formula & space group & case & theory & remark & calculated direct band gap [eV] & experiment \\
\hline
CdZnAsBr & R3m & - & r2SCAN0 & - & 0.743 & - \\
AlInAsSb & Pmm2 & - & DFT-r2SCAN & - & 0.600 & - \\
ScYN2 & P4/mmm & same cell size and shape as ScInN2 & MS2 & doubtful: the gap is so narrow that the bands may be crossed or inverted & 0.144 & - \\
InGaAl2AsSb3 & Pm & +1% [010] uniaxial strain & DFT-r2SCAN & - & 0.438 & - \\
ScSnGeSbSe5 & P3m1 & -2% (0001) biaxial strain & DFT-r2SCAN & - & 0.837 & - \\
Mg6TeSO12 & R-3 & - & DFT-PBEsol & - & 2.977 & - \\
BCT-zinc oxide & - & - & DFT (LDA) & - & 0.744 & ZnO (P63mc): band gap 3.2 eV (300 K) \\
In2Al3P2As3 & R3m & - & optB86b-vdW & - & 0.902 & - \\